First-principles data

formula & space group & system & method & theoretical minimum direct band gap [eV] & experiment \\
\hline
aluminum nitride & - & +1.6% (10-10) biaxial strain, out-of-plane dimension fixed & GW (G₀W₀@PBE) & 5.810 & unstrained AlN (adamantine, P63mc): band gap 6.2 eV (300 K) \\
trigonal CaMg2Sb2 & P-3m1 & -0.75% (0001) biaxial strain & MS2 & 1.917 & - \\